MnP-type MoAs in Pnma, (101) surface / r2SCAN / oxygen adsorption energy E_ads using this trial's XC functional: -0.53 eV